DFT results

bixbyite scandium sesquioxide, Re(Sc) center, Wyckoff site 8a, coordination number 6 with O ligands, mean distance 2.12 Å, optimal growth conditions for this dopant, elemental-referenced chemical potentials 0 eV (Re) and -5.96 eV (Sc) | r2SCAN with HSE06 band edges (remark: an unsure finite-size correction; not checked against measurements) | formation energy with Fermi level at valence band top (charge +4) -7.45 eV